First-principles data

Within detailed balance with unit sticking on RPBE//rev-vdW-DF2, SiO/IrAl(110) with mixed Al/Ir termination (remark: the same calculation in rev-vdW-DF2 missed its lab check on binding energies; a pose that displaces a surface atom is lower) is found to have a log10 of the desorption rate constant in s⁻¹ (200 °C) of -9.5, a log10 of the desorption rate constant in s⁻¹ (300 °C) of -5.1 and a log10 of the desorption rate constant in s⁻¹ (400 °C) of -2.1.

Within detailed balance with unit sticking on rev-vdW-DF2, NH3 on Al-terminated θ-CuAl2(001) (remark: this method missed its lab check on binding energies) is found to have a log10 of the desorption rate constant in s⁻¹ (200 °C) of 6.7, a log10 of the desorption rate constant in s⁻¹ (300 °C) of 8.2 and a log10 of the desorption rate constant in s⁻¹ (400 °C) of 9.2.

Within detailed balance with unit sticking on RPBE//rev-vdW-DF2, CH3Cl/ScSi(010) (Sc/Si-terminated, axis convention c < a < b) (remark: the same calculation in rev-vdW-DF2 missed its lab check on binding energies; the program warned about an electronic state) is found to have a log10 of the desorption rate constant in s⁻¹ (200 °C) of 13.8, a log10 of the desorption rate constant in s⁻¹ (300 °C) of 13.9 and a log10 of the desorption rate constant in s⁻¹ (400 °C) of 13.9.

HI/RhAl(110) with mixed Al/Rh termination was studied in detailed balance with unit sticking on r2SCAN+rVV10//rev-vdW-DF2 (remark: the same calculation in rev-vdW-DF2 missed its lab check on binding energies; some starts fell apart, so it may be short-lived), where its log10 of the desorption rate constant in s⁻¹ (200 °C) equals 7.2, its log10 of the desorption rate constant in s⁻¹ (300 °C) equals 8.4 and its log10 of the desorption rate constant in s⁻¹ (400 °C) equals 9.3.